Simulation summary

compound; space group; case; method; isomer shift against Ir metal (Ir) [mm/s]
Zr6IrPd; I4/mmm; 193Ir Mössbauer spectrum; r2SCAN; 2.09